First-principles data

BaC<sub>2</sub> (R-3m) was studied in PET-OMAD-S (machine-learned potential), where its structural energy difference relative to the I4/mmm form equals 22.22 meV/atom.

Nb<sub>2</sub>O<sub>5</sub> (P2/m) was studied in LDA (remark: doubtful: it includes the strain energy of another functional's geometry), where its structural energy difference relative to the I4/mmm form equals -163.3 meV/atom.